First-principles data

Crystal	Symmetry	Method	Result
Li15Ge4	I-43d, cubic	r2SCAN	superconducting energy gap 0.14 meV; relative spread of the superconducting gap 14 %; London magnetic penetration depth 140 nm; SC coherence length (ξ) 220 nm; electronic specific heat coefficient γ including electron-phonon enhancement 26 mJ/(K² mol of formula units); spin-summed density of states at the Fermi energy 0.40 per eV per atom
ZrGeSb	P4/nmm, tetragonal	r2SCAN	superconducting energy gap 0.023 meV; London magnetic penetration depth 52 nm; SC coherence length (ξ) 4800 nm; electronic specific heat coefficient γ including electron-phonon enhancement 3.0 mJ/(K² mol of formula units); spin-summed density of states at the Fermi energy 0.32 per eV per atom; ω_p 4.5 eV
Sc4Se3S2	C2/m, monoclinic	r2SCAN	superconducting energy gap 0.041 meV; London magnetic penetration depth 73 nm; SC coherence length (ξ) 1600 nm; electronic specific heat coefficient γ including electron-phonon enhancement 12 mJ/(K² mol of formula units); spin-summed density of states at the Fermi energy 0.41 per eV per atom; ω_p 3.2 eV
La3Ta2N6	I4/mmm, tetragonal	PBEsol + SOC	superconducting energy gap 1.1 meV; relative spread of the superconducting gap 31 %; London magnetic penetration depth 98 nm; SC coherence length (ξ) 43 nm; electronic specific heat coefficient γ including electron-phonon enhancement 12 mJ/(K² mol of formula units); spin-summed density of states at the Fermi energy 0.26 per eV per atom